Calculated properties

Mg2ZnAs2 [Ibam, orthorhombic], uniaxial strain ε = +3% along [001]; TM; atomic volume 19.4 Å^3/atom